| Compound | Space group | Functional | Result |
|---|---|---|---|
| AgAuCuZn | Pmmm | DFT-PBEsol | density of states within about 0.2 eV of the Fermi level 0.287 states/eV per atom; mean Fermi velocity 10.20 10⁵ m/s; shear modulus (Hill average) 35.21 GPa; Young's modulus (Hill average) 97.59 GPa; Drude plasma energy (mean over directions) 8.360 eV; resistivity times mean free path, ρλ (mean over directions) 8.062 10⁻¹⁶ Ω m² |
| InB3P2Sb2 | P-4m2 | DFT (r2SCAN) | density 5.205 g/cm³; mean distance to the nearest neighbour 2.208 Å; lattice constant a 3.658 Å; lattice constant c 10.79 Å; mean distance from the B site to its 4 nearest neighbours 2.208 Å |